{"formula": "Ba3Sc2O5Br2", "sg": "I4/mmm, #139", "xc": "r²SCAN+rVV10 shifted to the HSE06 gap", "long-wavelength limit of the optical refractive index n_∞": 1.97, "clamped-ion dielectric permittivity ε(∞)": 3.86, "real refractive index (589 nm)": 2.00, "optical anisotropy Δn in the long-wavelength limit": 0.004, "birefringence at a wavelength of 589 nm": 0.005, "Abbe value": 38}
{"formula": "BaSr2SnS4", "sg": "Imma, #74", "xc": "r²SCAN+rVV10 shifted to the HSE06 gap", "long-wavelength limit of the optical refractive index n_∞": 2.42, "clamped-ion dielectric permittivity ε(∞)": 5.86, "real refractive index (589 nm)": 2.61, "optical anisotropy Δn in the long-wavelength limit": 0.015, "birefringence at a wavelength of 589 nm": 0.019, "optical absorption edge at 1 μm⁻¹ (direct transitions only) [eV]": 2.79}